Computed values

* amorphous oxide with a metal composition of In:Ga:Zn = 1:1:4, In atom (neighbours O at 2.13, 2.14, 2.18, 2.25, 2.30 and 2.64 Å; nearest metal Zn at 2.88 Å; 4.76 Å from the defect) at an O vacancy (charge +1; the missing O was bonded to 1 Ga and 2 Zn; nearest metals Zn at 1.8 Å, Ga at 1.9 Å, Zn at 2.3 Å, Zn at 3.5 Å and Zn at 3.6 Å): HSE06 on r²SCAN geometries (remark: not checked against measurements; a learned potential made the glass; this method's Ga and In couplings were 30 to 70% too small in two measured radicals; the isotropic part lacks core polarization; this form is never the stable one in HSE06) A_iso(¹¹⁵In) 31.1 MHz, smallest-magnitude principal value of the ¹¹⁵In hyperfine tensor 29.9 MHz, principal value of A(¹¹⁵In) with the second-largest magnitude 30.1 MHz, ¹¹⁵In hyperfine interaction along the principal axis of strongest coupling 33.2 MHz
* amorphous oxide with a metal composition of In:Ga:Zn = 4:2:3, In atom (neighbours O at 2.11, 2.13, 2.14, 2.15 and 2.16 Å; nearest metal Zn at 3.03 Å; 3.25 Å from the defect) at an O vacancy (charge +1; the missing O was bonded to 1 In, 1 Ga and 1 Zn; nearest metals Ga at 1.7 Å, In at 2.0 Å, Zn at 2.3 Å, In at 3.2 Å and Zn at 3.4 Å): HSE06 on r²SCAN geometries (remark: not checked against measurements; a learned potential made the glass; this method's Ga and In couplings were 30 to 70% too small in two measured radicals; the isotropic part lacks core polarization; this form is never the stable one in HSE06) A_iso(¹¹⁵In) -25.1 MHz, smallest-magnitude principal value of the ¹¹⁵In hyperfine tensor -24.1 MHz, principal value of A(¹¹⁵In) with the second-largest magnitude -24.7 MHz, ¹¹⁵In hyperfine interaction along the principal axis of strongest coupling -26.5 MHz